The (001) surface of Ta4NbC4 (space group I4/m) was studied in r2SCAN, where its E_ads(H) from r2SCAN equals -0.50 eV, its E_ads(N) from r2SCAN equals -2.36 eV and its E_ads(H) − E_ads(N) (r2SCAN) equals 1.867 eV.
The (001) face of Th4Pd15Tl (space group #123) was studied in r2SCAN, where its E_ads(H) from r2SCAN equals -0.273 eV, its CO adsorption energy (r2SCAN) equals -1.26 eV and its r²SCAN adsorption energy difference ΔE_H − ΔE_CO equals 0.99 eV.
Within r2SCAN, the (111) face of CaCu6O8 (space group #225) is found to have an E_ads(H) from r2SCAN of -1.71 eV.
The (31-2) face of Zr5N4 (space group #12) (slab: large) was studied in r2SCAN, where its E_ads(H) from r2SCAN equals -0.75 eV.